Simulation summary

GeO4V (I41md, #109)
functional: r2SCAN+U
remark: without scattering by spins
lattice thermal conductivity along a at 300 K by the Boltzmann equation in r2SCAN+U: 17.19 W/(m K)
lattice thermal conductivity along b at 300 K by the Boltzmann equation in r2SCAN+U: 17.19 W/(m K)
lattice thermal conductivity along c at 300 K by the Boltzmann equation in r2SCAN+U: 22.06 W/(m K)
lattice thermal conductivity in its best direction at 300 K by the Boltzmann equation in r2SCAN+U: 22.06 W/(m K)
mean lattice thermal conductivity with one isotope of each element at 300 K by the Boltzmann equation in r2SCAN+U: 19.06 W/(m K)

AsBaCuFO4 (P212121, #19)
functional: r2SCAN+U
remark: without scattering by spins
lattice thermal conductivity along a at 300 K by the Boltzmann equation in r2SCAN+U: 1.05 W/(m K)
lattice thermal conductivity along b at 300 K by the Boltzmann equation in r2SCAN+U: 1.55 W/(m K)
lattice thermal conductivity along c at 300 K by the Boltzmann equation in r2SCAN+U: 1.62 W/(m K)
lattice thermal conductivity in its best direction at 300 K by the Boltzmann equation in r2SCAN+U: 1.62 W/(m K)
mean lattice thermal conductivity with one isotope of each element at 300 K by the Boltzmann equation in r2SCAN+U: 1.41 W/(m K)